| formula | space group | system | method | remark | result |
|---|---|---|---|---|---|
| sphalerite-type AlN with Ga and Lu occupying 4.17% and 4.17% of the cation sublattice, respectively | - | σ = 0, single SQS configuration, Al₄₄Ga₂Lu₂N₄₈ | GGA-PBEsol | not checked against measurements | a lattice parameter 4.411 Å |
| TaSi₂ (tantalum disilicide) | P6₂22 | nitrogen hopping between interstitial positions, at the highest-energy saddle point for 3D diffusion, N coordinated by 3 Si and 1 Ta | r²SCAN | rough, from a coarse k-mesh | defect relaxation volume 10.6 Å^3 |
| α-cristobalite SiO2(101) with 4.9 single silanols per nm² | - | C atom (in a molecule with no bond to the surface; bonded to 2 H, N and C; one of 8 alike) of intact adsorbed Hf(NEt2)4, coverage 0.61 per nm² | PBEsol ΔSCF on r²SCAN+rVV10 geometries | not checked against measurements; at best metastable, as a reacted form is lower | core-level C 1s binding-energy shift (relative to C bonded to 2 H, N and C in gaseous Hf(NEt2)4, a mean over 8 such atoms) 0.31 eV |
| substrate-free HfO₂ film 8 cation layers thick, cut parallel to the (201) plane of the antipolar Pbca crystal | - | hkl in the 10.0 × 5.2 × 5.0 Å cell setting, 3 H₂O/74 Å² adsorbed on each face | r²SCAN+rVV10 | not checked against measurements; sensitive to the arrangement of H | distance between cation planes 7 and 8, counting from the side with the higher vacuum potential 1.661 Å |
| reaction Ru(cymene)(chd)* → Ru(cyclo[CH2CHCHCHCHCH])(cymene)* + H* on Ru(10-15) precovered with 5.9 NH per nm² | - | 1.69 nm² cell, chd: 1,3-cyclohexadiene, cymene: p-cymene | rev-vdW-DF2 | this method missed its lab check on clean surfaces' barriers; the layer rearranges into a higher form than its reference, and a lower one may exist; the search may have missed a lower arrangement of the layer | E_TS relative to the gas-phase reactant -2.10 eV; change in apparent activation energy relative to the clean surface, both measured from the gas phase 3.48 eV |
| rutile tin dioxide | - | gold atom occupying a tin lattice site, most favourable atomic arrangement for each defect charge | r²SCAN | the supercell may bias an open shell's anisotropy; not checked against measurements | lowest eigenvalue of the elastic dipole tensor in charge state 0 (positive for lattice expansion) -3.6 eV; second-largest principal component of the elastic dipole tensor for charge state 0 (positive if the defect expands the lattice) -0.5 eV; largest principal value of the elastic dipole tensor in charge state 0 (positive for lattice expansion) 6.5 eV |
| amorphous Ga-Zn oxide (Ga:Zn = 2:1) | - | O atom (bonded to 3 Ga; 2.53 Å from the defect) at an O vacancy (charge +2; the missing O was bonded to 2 Ga and 1 Zn; nearest metals Zn at 1.9 Å, Ga at 1.9 Å, Ga at 3.0 Å, Zn at 3.3 Å and Ga at 3.5 Å) | LAK on r²SCAN geometries | such values missed their lab check; a learned potential made the glass | ¹⁷O quadrupolar coupling constant C_Q 6.11 MHz |
| an intermediate of the gas-phase oxidative addition RhCl(CO)2 + GeH4 → RhH(GeH3)Cl(CO)2 | - | singlet, with both the old and the new bonds | PBE0-D3(BJ)//ωB97X-D3(BJ) | not checked against measurements | ΔH(298 K) relative to separated reactants -73.1 kJ mol⁻¹ |
| bilayer of H-MoSTe (S-Mo-Te from the bottom) on H-MoSTe (Te-Mo-S from the bottom) sliding from AbA BcB to AbA CaC stacking | - | stacking written from the bottom layer up, anion sites capitalized | optB86b-vdW | not checked against measurements | lattice constant (fixed at the monolayer value) 3.339 Å; change in the electrostatic potential discontinuity, top-side minus bottom-side vacuum 173.1 mV; switchable out-of-plane polarization P_2D (half the absolute change in dipole per area) 0.766 pC/m; monolayer C11^2D 112.0 N/m; monolayer C12^2D 23.7 N/m |
| calcium-doped wurtzite ZnO (25% of cation sites) | - | film orientation (0001), -3% biaxial strain, Zn₃₆Ca₁₂O₄₈ simulation cell, one quasi-random structure | r²SCAN+rVV10 | - | mean in-plane stress (tensile positive) -4.3 GPa |
| glassy LaAlO₃ | - | one He atom, at one cell's bottleneck, in a ring of 2 Al, 2 La and 4 O atoms, centred 1.79 Å from the nearest atom of the undisturbed glass, closest contact He to O 2.08 Å | PBE0-D3(BJ) on r²SCAN+rVV10 geometries | not checked against measurements; a learned potential made the glass | E_TS − E_gas for permeation (TS: highest point of the easiest path through the glass, gas: free-gas reference state) 0.97 eV; energy barrier for diffusion along the easiest path through the glass (highest point minus lowest-energy site) 0.88 eV |
| Al₄AsSb₃ | P4̄3m | bromine atom occupying an antimony lattice site, ordered phase of the alloy, optimal growth conditions for incorporation, chemical potentials of -1.66 eV (Br) and -0.48 eV (Sb) relative to their elemental references | r²SCAN+rVV10 with HSE06 band edges | not checked against measurements | ΔE_f(q = +2) with the Fermi energy at the VBM 0.62 eV; ΔE_f(q = 0) with the Fermi energy at the VBM 2.43 eV; midgap formation energy 2.04 eV |
| In-Ga-Zn oxide (amorphous, 10:1:1 metal atomic ratio) | - | O atom (bonded to 2 In and 1 Zn at 1.91 to 2.14 Å), melt-quench model no. 6, without defects | LAK on r²SCAN geometries | such values missed their lab check; a learned potential made the glass | ¹⁷O quadrupolar coupling constant C_Q -2.66 MHz |
| wurtzite AlN with 12.5% Ga and 12.5% Y on the cation sublattice | - | zero stress, single Al₃₆Ga₆Y₆N₄₈ SQS, homogeneous polarization switching via the nonpolar h-BN-like phase | r²SCAN+rVV10 | - | ½ΔP on switching, c-axis component 125.0 μC/cm2; mean distance moved by the anions relative to the cations 1.182 Å; path-averaged Z* per anion -2.98 e |
| the gas-phase ion-pair formation e⁻ + Zr(NMe2)(OH)2 → Zr(OH)2⁻ + NMe2⁺ (rearranged) + e⁻ | - | - | CCSD(T)//ωB97X-D3(BJ) | not checked against measurements | thermochemical threshold at 0 K 9.18 eV |
| near-interfacial O vacancy in the Al₂O₃/GaAs(001) heterostructure (Ga-terminated substrate) | - | 5.9 Å into the amorphous Al2O3 from interface 2, the lower cation-terminated (001) face of GaAs against Al2O3, at a site bonded to 3 Al | HSE | one site in one model; this method missed its lab check | isotropic 27Al hyperfine splitting constant of the atom bearing the most spin density, in the +1 charge state 782.9 MHz |
| polar dissociation of an isolated NbCl₅(AsH₃) molecule to NbCl₅⁻ and AsH₃⁺ by electron impact | - | - | CCSD(T)//ωB97X-D3(BJ) | not checked against measurements | thermochemical threshold at 0 K 6.90 eV |
| Al(C2H5)Cl2 adsorbed on Al/Cu-terminated η2-CuAl(001) (axes b < c < a) | - | - | rev-vdW-DF2 | - | d_min(Al–Cu), adsorbate Al to surface Cu 2.37 Å; minimum Al(ads)-Al(surf) bond distance 3.04 Å; d_min(Cl–Al), adsorbate Cl to surface Al 2.37 Å; aluminum–carbon bond length in the adsorbate 1.97 Å; d_C–C of the adsorbed species 1.54 Å; maximum Al-Cl bond length within the adsorbate 2.35 Å |
| alpha-quartz GeO2 | P3121 | N on O's site next to interstitial H, charge +1, C1 symmetry | PBEsol at r²SCAN's lattice | - | H···O distance from the defect H atom to the nearest acceptor it points toward 2.022 Å; N–H bond length at the defect 1.052 Å |
| aqueous hydrolysis of the silicon–nitrogen bond by H2O in silicon nitride modeled as the SiF₃-NHSiH₃ cluster | - | 6 additional explicit water molecules, pure water, associative mechanism | B3LYP-D4/C-PCM | this method missed its lab check; rough, as its top isn't a saddle; ωB97M-V's Si-N barriers are far below those from measured etch rates | free energy rise between the two structures that determine the ωB97M-V barrier (25 °C) 19.6 kJ mol⁻¹ |
| bare Pt(111) | - | ordered monolayer of the carboxylic acid C13H10O2 (R-COOH → RCOO* + ½ H2, R = biphenyl-4-yl), 3.75 molecules per nm², 1 per cell | rev-vdW-DF2 | this kind of calculation missed its lab check; such changes were mostly too negative | coating-induced work function change -1.98 eV |
| A-lanthanum oxide | - | vanadium atom occupying a lanthanum lattice site, total spin moment of 1 μB in the +1 charge state and 2 μB in the 0 charge state | HSE06 + one-dimensional multiphonon theory | other routes probably dominate; depends on where the coupling is taken; such values missed their lab check badly, and real capture can be far faster | electron capture cross section by direct multiphonon emission at 300 K for the defect in charge state +1 3.3e-15 cm²; electron capture cross section by direct multiphonon emission at 150 K for the defect in charge state +1 3e-15 cm²; electron capture cross section by direct multiphonon emission at 450 K for the defect in charge state +1 4.3e-15 cm²; direct multiphonon rate coefficient for electron capture at T = 300 K into the defect with initial charge q = +1 3.8e-08 cm³/s; thermal activation energy of σ_n near 300 K, electron capture at q = +1 0.01 eV |
| interfacial Ag in the Mo(110)/Si₃N₄(0001) coincidence interface (beta polymorph of Si₃N₄) | - | area per solute 1.05 nm², supercell with 15:2 surface cells, rotation angle 19.5°, in-plane strains in Si₃N₄ of 3.6% and 1.5% | r²SCAN | not checked against measurements; an idealized interface, with no sites tried inside the Si3N4; the fracture surfaces are metastable; the parted face has a broken bond, near which the guest sits; includes a transfer of charge that parted faces wouldn't have | ΔE_seg (free surface) for a solute moving from a bulk Mo substitutional site onto the Si₃N₄ fracture surface, negative if bound -2.08 eV |
| C diffusion along the Σ13 (510)[001] symmetric tilt grain boundary in bcc Mo | - | - | r²SCAN | this method missed its lab check | segregation energy referenced to the solute's lowest-energy site in bulk Mo (negative values favor segregation) -2.65 eV |
| surface reaction IrF₆* → IrF₅* + F* over IrSi(011), Si-terminated, axes b < a < c, with a preadsorbed I density of 7.6 per nm² | - | cell cross-section 1.57 nm^2 | r²SCAN+rVV10//rev-vdW-DF2 | the same calculation in rev-vdW-DF2 missed its lab check on clean surfaces' barriers; the layer rearranges into a higher form than its reference, and a lower one may exist | reaction barrier measured from the adsorbed reactant 0.22 eV |
| the reaction Al(CH3CH(CH2)CH3)3* → Al(CH3CH(CH2)CH3)2* + CH3CH(CH2)CH3* on Al/Sc-terminated Al3Sc(111) precovered with 2.5 CH3CH(CH2)CH3 per nm² | - | 2.03 nm² cell | r²SCAN+rVV10//rev-vdW-DF2 | the same calculation in rev-vdW-DF2 missed its lab check on clean surfaces' barriers; any barrier to entering the layer is left out | E_TS relative to the gas-phase reactant -0.97 eV |
| SiHCl₂ on NbSi₂(101̄2) with Si termination and an I precoverage of 5.2 per nm² | - | cell cross-section 1.53 nm^2 | rev-vdW-DF2 | - | minimum Si(ads)-Si(surf) bond distance 2.38 Å; maximum Cl-Si bond length within the adsorbate 2.08 Å; silicon–hydrogen bond length in the adsorbate 1.49 Å |
| β-gallium oxide | - | complex formed by a lithium atom occupying a gallium lattice site and a nitrogen atom occupying an oxygen lattice site, charge 0, spin 1/2, on the O site with 3 Ga at a mean 1.91 Å and the Ga site with 6 O at a mean 2.00 Å, about C1 symmetry, nucleus: Ga with 5 O at 1.94 to 2.03 Å and 1 N at 2.11 Å, 2.11 Å from the atom with the most spin | r²SCAN on HSE06 geometries | the isotropic part lacks core polarization; in a test radical the isotropic part was over 25% off the all-electron value | ⁶⁹Ga isotropic hyperfine coupling -63.1 MHz; ⁶⁹Ga anisotropic hyperfine parameter b (A∥ = a + 2b) 1.04 MHz |
| an extra W atom in borosilicate glass with four B to 15 Si | - | charge 0, mean over cells | r²SCAN+rVV10 on r²SCAN geometries | not checked against measurements; the glass is a bond-switching model; a saddle is unconfirmed | overall barrier to travel 10 Å from the most stable position 3.70 eV |
| Ge:V (Fd-3m, [V] = 3.4×10²⁰ cm⁻³, 0.781% of Ge sites) | - | periodically repeated neutral dopants, lattice constants fixed at the undoped r2SCAN values, no SOC, L-point conduction band edge | LAK on r²SCAN geometries | not checked against measurements | mean energy of the majority-spin V d level in the valence band relative to the VBM -0.66 eV; bottom of the majority-spin V d level in the valence band (above the valence band edge) -0.97 eV; top of the majority-spin vanadium d level in the valence band, referenced to the valence band top -0.47 eV; filling of the majority-spin V d level in the valence band 100 %; share on V of the majority-spin V d level in the valence band 47 % |
| protolytic elimination of HF from InF₃ + CH₃SH to form In(CH₃S)F₂ in the gas phase | - | - | ωB97X-D3(BJ) | - | r(In–F) of the reacting bond in the first reactant 1.92 Å; Mayer bond order of the reacting In-F bond in the first reactant 0.91; In partial charge in the first reactant (Hirshfeld scheme) 0.99 e; reacting H-S bond distance in reactant 2 1.34 Å; MBO(H–S) for the reacting bond in the second reactant 0.98 |
| alpha-alumina | - | complex formed by a magnesium atom occupying an aluminum lattice site and an yttrium atom occupying an aluminum lattice site, most favourable atomic arrangement for each defect charge | DD-r²SCAN | not checked against measurements | minimum principal component of the elastic dipole tensor, charge state -1, Fermi level at the valence band maximum (positive for expansion) 19.1 eV; intermediate principal double-force moment of the defect (elastic dipole, positive = expansive), charge -1, Fermi level at the top of the valence band 36.0 eV; largest principal value of the elastic dipole tensor in charge state -1 with the Fermi level at the VBM (positive for lattice expansion) 39.2 eV |